Simulation summary

CsFeOsO6 [P312] was studied in r²SCAN+U, where its volume equals 17.3 Å³ per atom.
Within DFT-r2SCAN, F₇Pb₂Rb [No. 65] is found to have a volume of 18.4 Å³ per atom.